- HfTaV4 in F-43m: r2SCAN unscreened free-carrier plasma energy ħω_p 3.16 eV, lowest-energy plasmon 19.93 eV, opaque-surface solar absorptance α_sol 37 %, VLT (10 nm film) 10 %, mean ε2 over 800–2500 nm (interband only, no Drude term) 43
- Ca3Cu8Ga3 in C2/m: r2SCAN unscreened free-carrier plasma energy ħω_p 4.42 eV, lowest principal unscreened plasma frequency 3.92 eV, lowest-energy plasmon 12.64 eV, negative of the ratio of the real to the imaginary part of the permittivity at 633 nm 0.81, opaque-surface solar absorptance α_sol 29 %, VLT (10 nm film) 32 %
- CaSc3Ru2 in P4/mmm: r2SCAN unscreened free-carrier plasma energy ħω_p 3.74 eV, lowest principal unscreened plasma frequency 3.37 eV, lowest-energy plasmon 11.46 eV, negative of the ratio of the real to the imaginary part of the permittivity at 633 nm 0.09, opaque-surface solar absorptance α_sol 46 %, VLT (10 nm film) 33 %
- MnGa2Al6 in P-62m: r2SCAN unscreened free-carrier plasma energy ħω_p 6.28 eV, lowest principal unscreened plasma frequency 5.60 eV, lowest-energy plasmon 16.16 eV, negative of the ratio of the real to the imaginary part of the permittivity at 633 nm 0.35, opaque-surface solar absorptance α_sol 25 %, VLT (10 nm film) 6 %
- La2Au4Ga3Bi in P-4m2: r2SCAN unscreened free-carrier plasma energy ħω_p 4.38 eV, lowest principal unscreened plasma frequency 3.49 eV, lowest-energy plasmon 12.03 eV, negative of the ratio of the real to the imaginary part of the permittivity at 633 nm 0.20, opaque-surface solar absorptance α_sol 38 %, VLT (10 nm film) 26 %
- Y2AuIn in P4/mmm: r2SCAN unscreened free-carrier plasma energy ħω_p 4.36 eV, lowest principal unscreened plasma frequency 4.24 eV, lowest-energy plasmon 12.04 eV, negative of the ratio of the real to the imaginary part of the permittivity at 633 nm 0.07, opaque-surface solar absorptance α_sol 44 %, VLT (10 nm film) 27 %
- Ni2ZnSi in P4/mmm: r2SCAN unscreened free-carrier plasma energy ħω_p 6.41 eV, lowest principal unscreened plasma frequency 5.84 eV, lowest-energy plasmon 18.71 eV, negative of the ratio of the real to the imaginary part of the permittivity at 633 nm 0.36, opaque-surface solar absorptance α_sol 37 %, VLT (10 nm film) 40 %
- Ba2Ag5Al5 in Amm2: r2SCAN unscreened free-carrier plasma energy ħω_p 2.76 eV, lowest principal unscreened plasma frequency 2.61 eV, lowest-energy plasmon 10.36 eV, negative of the ratio of the real to the imaginary part of the permittivity at 633 nm 0.12, opaque-surface solar absorptance α_sol 42 %, VLT (10 nm film) 22 %